| Formula | Space group | Theory | Frequency of the lowest Γ-point optical mode (negative values denote imaginary frequencies) [cm-1] |
|---|---|---|---|
| Mo₂WTa | C2/m | DFT-HSE06 | 134.6 |
| Pt₂SSe₂Te | P3m1 | rVV10 | 33.34 |